Computed values

DFT-HSE06 predicts that interstitial F next to interstitial O in diamond cubic Si [Fd-3m] (charge 0, spin 1/2, about Cs symmetry, nucleus: Si with 4 Si at 2.35 to 2.37 Å, 3.16 Å from the atom with the most spin, mean of 2 alike) (remark: this charge is never the stable one; the isotropic part lacks core polarization) has a principal ²⁹Si hyperfine value (smallest in size) of -36.0 MHz, a principal ²⁹Si hyperfine value (middle in size) of -40.2 MHz and a principal ²⁹Si hyperfine value (largest in size) of -40.9 MHz.